DFT results

Formula; Functional; Interface distance d_int [angstrom]
interface between Ag (001) and rock salt-structured BaO (001); r²SCAN+rVV10; 2.82